Simulation summary

RPA@r2SCAN run on tetragonal TaMo₃W₂Al₂ intermetallic (space group I4mm) finished: mixing enthalpy with respect to P4/mmm Ta₂WAl and P4/mmm Mo₂WAl = 25.28 meV per atom